Within r2SCAN+D3(BJ), a 2D sheet of SbSeCl (P63mc) (3L) (remark: doubtful) is found to have an EA of 6.73 eV.

Within GAM, MnPd10 (C2/m) is found to have a near-Fermi-level density of states (DOS, window half-width ≈ 0.4 eV) of 1.257 states/eV per atom, a near-E_F spin polarization of -16.04 % and a maximum atom-resolved spin moment of 4.093 μ_B.

Co_Pt (site 2 of 3) in ZrTi4Pt3Si8 (Pm) (substituted fraction x = 1/6) was studied in PBEsol, where its near-Fermi-level density of states (DOS, window half-width ≈ 0.4 eV) equals 0.595 states/eV per atom.

Within r2SCAN, O substituting for N (6-fold site) in Mg3MnN3 (Cmcm) (1 in 12) is found to have a calculated maximum gap around the Fermi energy of 0.426 eV and a calculated HOMO-LUMO energy gap ΔE_HL of 0.426 eV.

Within BEEF-vdW, a neutral Co vacancy in IrCo (I41/amd) (36-atom cell) is found to have a near-Fermi-level density of states (DOS, window half-width ≈ 0.4 eV) of 1.283 states/eV per atom, a near-E_F spin polarization of -16.72 % and a maximum atom-resolved spin moment of 1.049 μ_B.

A neutral C vacancy in Ta3GaC2 (P63/mmc) (48-atom cell, from the pure elements) was studied in PBEsol, where its defect formation enthalpy ΔH_f equals 1.87 eV.

Mo_Al in PdAl2 (Fm-3m) (substituted fraction x = 1/32) was studied in r2SCAN, where its lattice parameter a equals 5.906 angstrom, its doped-site bond distance d_avg, averaged over the 4 nearest neighbours equals 2.575 angstrom and its ΔV_atom/V_atom equals 0.192 %.

Within r2SCAN, a LaYGe3(001) slab (Cmcm) (film thickness 4.0 Å) is found to have a calculated electronic band gap of 0.00 eV.